DFT results

o-Hf0.5Zr0.5O2(100) on a-SiO2, Zr atom (bonded to 6 O at 1.97 to 2.48 Å; 2.2 Å from the defect's centre; 1.5 Å into the orthorhombic Hf0.5Zr0.5O2 from the interface) at an O vacancy with added 2 H (charge +4; 0.7 Å into the amorphous SiO2 from the interface) in a stack by DFT-HSE06 (remark: one small model of the interface; the alloy is an ordered stand-in; the passivant doesn't stay bonded at the defect) => intrinsic-atomic-orbital (IAO) charge of Zr (ground state) 1.66 e